Q: What does DD-r2SCANH give for cubic zinc telluride (uniaxial [111] strain of -0.8%)?
A: The calculated lowest direct band-gap energy E_dir is 2.475 eV.
Experimentally, unstrained ZnTe (sphalerite, F-43m) has a band gap of 2.25 eV (at Γ).